First-principles data

At the r²SCAN+rVV10 level, perovskite SrTiO3:Ba (1 Ba_Sr per 4 f.u.) ((001) film at -3% biaxial strain, space group Cmm2) (remark: not checked against measurements; for one orientation of the dopants) shows a maximum O displacement from the ideal position of 0.17 Å.